First-principles data

Compound, Space group, Case, Method, Remark, Result
alpha-quartz SiO2, P3221, "C on O's site, charge -2", r2SCAN meta-GGA, -, "Si Bader charge (one atom, 0.2 Å from the defect center) 3.11 e; q_Bader(O) averaged over 2 atoms 1.7 Å from the defect center -1.62 e; O Bader charge (one atom, 1.8 Å from the defect center) -1.62 e; Si Bader charge (one atom, 2.8 Å from the defect center) 3.21 e; q_Bader(Si) averaged over 2 atoms 2.9 Å from the defect center 3.10 e; O Bader charge (one atom, 3.2 Å from the defect center) -1.63 e"
"bare Si(100), with buckled dimers (p(2×2))", -, "surface Si atom (bonded to 3 Si, and to Mo of the adsorbate; 0.3 Å below the adsorbate-free surface's top heavy atom) beside the adsorbed product of the step MoO2Cl2 → MoO2Cl* + Cl*, coverage 0.85 per nm²", r²SCAN on r²SCAN+rVV10 geometries, "the product may have lower forms; less sure, as electrons probably drifted into a level that the hole pulls down", "final-state partial charge on Si from Bader analysis, including the charge of the core hole -1.18 e"
4H-SiC, P63mc, "Cl on C's site next to interstitial F, 4H polytype, charge +2, on the C site with 4 Si at 1.89 Å", r2SCAN meta-GGA, -, "q_Bader(Si) averaged over 2 atoms 1.9 Å from the defect center 2.74 e; C Bader charge (one atom, 2.7 Å from the defect center) -2.70 e; q_Bader(C) averaged over 3 atoms 2.8 Å from the defect center -2.69 e; q_Bader(Si) averaged over 2 atoms 2.8 Å from the defect center 2.73 e; Si Bader charge (one atom, 2.9 Å from the defect center) 2.74 e; Si Bader charge (one atom, 3.0 Å from the defect center) 2.74 e"
NH2/NH-terminated β-Si3N4(0001) with 6.0 NH2 nm⁻² and 6.0 NH nm⁻², -, "surface Si atom (bonded to 3 N, and to N of the adsorbate; 1.4 Å below the adsorbate-free surface's top heavy atom) beside reacted NH (turned into H3N2 (with NH2 from the slab, on Si)), coverage 0.67 per nm²", r²SCAN on r²SCAN+rVV10 geometries, other products may be lower, "initial-state Bader charge of Si (no core hole) 3.08 e; final-state partial charge on Si from Bader analysis, including the charge of the core hole 3.07 e"